First-principles data

| Formula | Space group | Case | Theory | Remark | Change in relaxed work of separation per Sn atom (bulk-to-surface segregation energy, negative if embrittling) [eV] | Relative shift of the relaxed separation work from the pure-crystal value [%] |
|---|---|---|---|---|---|---|
| Cu | Fm-3m | cleavage through a sheet of Sn on Cu sites in the (100) plane, 3.92 Sn per nm² or 1 per 4 primitive cells of the plane, neutral cell, cut between atomic planes 1.79 Å apart | PBEsol on rescaled r2SCAN geometries | the same calculation in r2SCAN missed its lab check | -1.43 | -24.8 |